Calculated properties

With DFT (r2SCAN), we obtain for rhenium on the silicon site at the undissociated 60° dislocation in Si (Fd-3m) (Burgers vector 1/2⟨110⟩, line along ⟨110⟩, glide plane (111), core structure: glide set, with a 5/7 ring and its core atoms paired along the line, one defect per 15.4 Å of line) a d_NN(Re) at the dislocation core, q = -1 of 2.26 Å, a Löwdin Q(Re), core site, charge state -1 of 0.04 e, a lowest-energy site to core center distance (q = -1) of 2.4 Å and a Voronoi excess volume, before segregation, of its most favourable core site at charge -1 of -7.7 %.